Relaxed structures from a DFT study of the step O-H* + Si(nPr)(OMe)3 → O-Si(OMe)3* + C3H8 on amorphous SiO2 with 4.1 OH per nm²

They can include metastable forms, forms that only their symmetry keeps from distorting, and reference structures, such as a clean host or a free molecule. Many lattices were held, and may come from another functional. Learned potentials proposed many of the starting structures, and made any amorphous part.

A slab (3 C, 20 H, 63 O and 30 Si atoms), relaxed in r2SCAN+rVV10 with the first 34 atoms held:
116
Lattice="12.0481 0 0 -0.1842 12.0409 0 0 0 23" pbc="T T F"
H 6.495 8.504 4.75
H 5.891 4.253 4.939
H 1.397 2.37 4.971
H 11.44 11.547 4.986
O 0.269 11.591 5.368
O 0.771 2.226 5.683
O 8.161 3.645 5.842
H 10.633 4.226 5.962
Si 6.606 3.958 6.186
Si 6.571 8.685 6.199
Si 0.771 0.764 6.404
O 7.192 10.182 6.494
H 2.94 4.14 6.634
Si 9.444 3.98 6.777
O 7.549 7.546 6.842
O 5.076 8.57 6.836
O 5.941 2.668 6.897
O 2.237 0.405 6.96
O 6.488 5.182 7.231
O 9.145 0.083 7.454
O 11.695 0.874 7.534
O 9.067 5.368 7.56
O 3.884 10.753 7.625
O 9.703 2.679 7.701
Si 7.654 6.183 7.718
Si 7.948 10.878 7.75
Si 3.326 0.06 8.097
Si 10.2 1.178 8.051
Si 4.285 9.267 8.062
O 8.806 9.659 8.397
O 2.968 8.441 8.585
O 6.863 11.426 8.851
O 5.329 9.28 9.312
O 2.308 11.819 9.435
Si 3.017 4.303 8.077
O 3.03 5.9 8.202
O 4.474 1.162 8.41
Si 5.365 2.515 8.42
O 4.38 3.745 8.742
O 1.797 3.622 8.898
O 7.322 6.418 9.287
Si 2.856 7.019 9.322
O 6.526 2.622 9.565
O 10.358 1.099 9.652
O 1.414 6.773 10.029
Si 9.198 9.476 9.966
O 10.684 10.003 10.248
O 11.734 3.288 10.304
O 4.136 7.031 10.333
Si 1.303 3.319 10.415
O 9.044 3.192 10.504
O 9.008 7.96 10.459
Si 7.111 11.496 10.455
Si 10.454 2.375 10.655
Si 7.661 7.084 10.714
Si 4.967 8.402 10.662
O 7.978 0.865 10.784
Si 7.618 2.438 10.755
Si 2.01 0.289 10.889
O 1.971 1.921 10.926
O 8.176 10.361 10.856
O 0.334 11.794 11.129
O 6.414 8.003 11.238
O 1.714 4.566 11.405
Si 1.193 6.114 11.502
O 5.865 11.347 11.48
O 3.983 9.263 11.607
Si 11.432 10.577 11.56
O 7.943 6.056 11.922
O 2.773 11.632 12.012
O 10.706 1.841 12.149
O 11.734 6.123 12.116
O 0.235 9.316 12.11
O 7.157 2.766 12.273
O 1.98 7.178 12.463
O 10.37 11.223 12.63
Si 3.376 10.287 12.703
H 3.329 2.422 13.091
Si 1.179 8.453 13.115
Si 5.953 11.305 13.133
Si 10.315 0.698 13.216
H 8.019 10.449 13.281
Si 8.251 6.49 13.475
O 9.72 7.21 13.478
O 8.767 0.939 13.59
Si 7.412 1.868 13.632
Si 11.203 6.597 13.601
O 2.287 9.506 13.63
O 7.128 10.285 13.615
O 6.239 0.757 13.711
O 4.567 10.711 13.693
O 1.512 1.881 13.865
H 7.045 8.376 13.866
C 2.827 2.42 14.058
O 7.125 7.439 14.104
O 0.165 7.755 14.176
H 2.774 3.446 14.434
O 8.36 5.151 14.395
O 11.245 0.867 14.52
O 11.063 5.346 14.617
H 9.285 4.996 14.673
H 3.402 1.806 14.757
H 7.584 3.736 14.799
H 11.669 4.596 14.797
O 7.349 2.792 14.93
Si 0.484 1.668 15.095
O 0.052 3.142 15.666
H 2.264 11.463 15.679
H 0.571 10.918 15.812
C 1.345 11.545 16.267
O 1.103 0.865 16.353
H 10.297 2.83 16.68
C 11.296 3.239 16.86
H 11.213 4.295 17.115
H 1.539 11.191 17.279
H 11.775 2.699 17.678

A slab (3 C, 20 H, 63 O and 30 Si atoms), relaxed in rev-vdW-DF2 with the first 34 atoms held:
116
Lattice="12.0481 0 0 -0.1842 12.0409 0 0 0 23" pbc="T T F"
H 6.495 8.504 4.75
H 5.891 4.253 4.939
H 1.397 2.37 4.971
H 11.44 11.547 4.986
O 0.269 11.591 5.368
O 0.771 2.226 5.683
O 8.161 3.645 5.842
H 10.633 4.226 5.962
Si 6.606 3.958 6.186
Si 6.571 8.685 6.199
Si 0.771 0.764 6.404
O 7.192 10.182 6.494
H 2.94 4.14 6.634
Si 9.444 3.98 6.777
O 7.549 7.546 6.842
O 5.076 8.57 6.836
O 5.941 2.668 6.897
O 2.237 0.405 6.96
O 6.488 5.182 7.231
O 9.145 0.083 7.454
O 11.695 0.874 7.534
O 9.067 5.368 7.56
O 3.884 10.753 7.625
O 9.703 2.679 7.701
Si 7.654 6.183 7.718
Si 7.948 10.878 7.75
Si 3.326 0.06 8.097
Si 10.2 1.178 8.051
Si 4.285 9.267 8.062
O 8.806 9.659 8.397
O 2.968 8.441 8.585
O 6.863 11.426 8.851
O 5.329 9.28 9.312
O 2.308 11.819 9.435
Si 3.001 4.298 8.079
O 2.958 5.905 8.194
O 4.478 1.167 8.43
Si 5.366 2.531 8.436
O 4.384 3.777 8.764
O 1.783 3.58 8.896
O 7.313 6.401 9.302
Si 2.832 7.02 9.341
O 6.529 2.642 9.589
O 10.359 1.098 9.668
Si 9.214 9.463 9.972
O 1.385 6.806 10.079
O 11.736 3.311 10.334
O 4.14 7 10.336
O 10.71 10 10.255
Si 1.316 3.315 10.439
O 9.044 3.217 10.544
O 9.037 7.934 10.47
Si 7.113 11.491 10.47
Si 10.455 2.379 10.685
Si 7.671 7.066 10.738
Si 4.966 8.389 10.671
O 7.981 0.868 10.825
Si 7.611 2.452 10.799
Si 2.036 0.282 10.915
O 8.187 10.349 10.877
O 2 1.923 10.971
O 0.351 11.79 11.181
O 6.423 8.006 11.263
O 1.749 4.569 11.427
O 5.863 11.328 11.508
Si 1.193 6.114 11.557
O 3.959 9.236 11.624
Si 11.435 10.564 11.6
O 7.943 6.037 11.965
O 2.816 11.638 12.047
O 10.726 1.847 12.19
O 11.728 6.098 12.188
O 0.224 9.284 12.159
O 7.137 2.783 12.324
O 1.998 7.161 12.538
Si 3.391 10.271 12.744
O 10.356 11.211 12.674
H 3.386 2.465 13.183
Si 1.181 8.443 13.188
Si 5.982 11.284 13.173
Si 10.329 0.703 13.27
H 8.077 10.434 13.296
Si 8.228 6.492 13.534
O 9.707 7.226 13.545
O 8.777 0.964 13.664
Si 7.399 1.881 13.696
Si 11.192 6.586 13.682
O 2.286 9.518 13.698
O 7.183 10.273 13.656
O 4.602 10.656 13.747
O 6.231 0.745 13.763
H 7.039 8.402 13.925
O 1.548 1.95 13.956
C 2.869 2.493 14.152
O 7.083 7.447 14.152
O 0.169 7.744 14.271
H 2.813 3.538 14.5
O 8.341 5.15 14.471
O 11.285 0.854 14.573
H 9.283 5.004 14.748
O 11.026 5.331 14.709
H 3.44 1.896 14.882
H 7.557 3.757 14.878
H 11.638 4.575 14.916
O 7.3 2.804 15.008
Si 0.509 1.683 15.181
O 0.028 3.148 15.782
H 2.289 11.434 15.801
H 0.576 10.906 15.938
O 1.131 0.871 16.447
C 1.361 11.539 16.387
H 10.27 2.794 16.803
C 11.274 3.212 16.987
H 11.184 4.27 17.267
H 1.548 11.202 17.416
H 11.767 2.654 17.796

A slab (3 C, 20 H, 63 O and 30 Si atoms), relaxed in PBEsol with the first 34 atoms held:
116
Lattice="12.0481 0 0 -0.1842 12.0409 0 0 0 23" pbc="T T F"
H 6.495 8.504 4.75
H 5.891 4.253 4.939
H 1.397 2.37 4.971
H 11.44 11.547 4.986
O 0.269 11.591 5.368
O 0.771 2.226 5.683
O 8.161 3.645 5.842
H 10.633 4.226 5.962
Si 6.606 3.958 6.186
Si 6.571 8.685 6.199
Si 0.771 0.764 6.404
O 7.192 10.182 6.494
H 2.94 4.14 6.634
Si 9.444 3.98 6.777
O 7.549 7.546 6.842
O 5.076 8.57 6.836
O 5.941 2.668 6.897
O 2.237 0.405 6.96
O 6.488 5.182 7.231
O 9.145 0.083 7.454
O 11.695 0.874 7.534
O 9.067 5.368 7.56
O 3.884 10.753 7.625
O 9.703 2.679 7.701
Si 7.654 6.183 7.718
Si 7.948 10.878 7.75
Si 3.326 0.06 8.097
Si 10.2 1.178 8.051
Si 4.285 9.267 8.062
O 8.806 9.659 8.397
O 2.968 8.441 8.585
O 6.863 11.426 8.851
O 5.329 9.28 9.312
O 2.308 11.819 9.435
Si 3.006 4.296 8.089
O 2.969 5.902 8.203
O 4.474 1.169 8.413
Si 5.366 2.528 8.429
O 4.39 3.773 8.763
O 1.794 3.581 8.911
O 7.321 6.399 9.3
Si 2.837 7.021 9.343
O 6.529 2.625 9.577
O 10.37 1.094 9.661
Si 9.202 9.466 9.974
O 1.393 6.798 10.076
O 11.737 3.303 10.339
O 4.135 7.009 10.343
O 10.697 9.988 10.272
Si 1.314 3.311 10.445
O 9.049 3.205 10.531
O 9.028 7.938 10.46
Si 7.113 11.488 10.468
Si 10.457 2.37 10.677
Si 7.667 7.074 10.732
Si 4.963 8.393 10.666
O 8 0.858 10.796
Si 7.62 2.434 10.774
Si 2.025 0.277 10.909
O 8.175 10.342 10.881
O 1.981 1.915 10.984
O 0.345 11.775 11.159
O 6.416 8 11.253
O 1.749 4.565 11.428
O 5.868 11.354 11.511
Si 1.206 6.111 11.554
O 3.977 9.245 11.629
Si 11.437 10.555 11.602
O 7.947 6.057 11.963
O 2.796 11.628 12.038
O 10.724 1.835 12.18
O 11.75 6.087 12.197
O 0.229 9.284 12.165
O 7.135 2.766 12.291
O 2.012 7.164 12.524
Si 3.389 10.276 12.738
O 10.378 11.207 12.686
Si 1.191 8.436 13.178
Si 5.969 11.31 13.172
Si 10.32 0.696 13.256
H 3.261 2.711 13.343
H 8.055 10.488 13.338
Si 8.249 6.529 13.52
O 9.735 7.241 13.518
O 8.758 0.921 13.614
Si 7.412 1.881 13.664
Si 11.208 6.588 13.679
O 2.297 9.509 13.691
O 7.155 10.285 13.66
O 4.586 10.691 13.741
O 6.229 0.766 13.774
H 7.086 8.465 13.902
O 1.495 1.98 14.088
O 7.13 7.507 14.136
C 2.771 2.58 14.32
O 0.192 7.735 14.267
O 8.361 5.193 14.466
O 11.226 0.877 14.587
H 9.319 5.076 14.732
O 11.002 5.354 14.718
H 2.668 3.57 14.801
H 7.65 3.797 14.784
O 7.39 2.84 14.947
H 3.405 1.937 14.954
H 11.57 4.563 14.964
Si 0.401 1.72 15.256
O 11.949 3.199 15.809
H 1.903 11.32 16.007
H 0.157 10.993 16.284
O 0.938 0.938 16.574
C 1.027 11.582 16.626
H 10.148 2.905 16.848
C 11.167 3.295 17.014
H 11.106 4.36 17.287
H 1.245 11.319 17.673
H 11.653 2.731 17.826
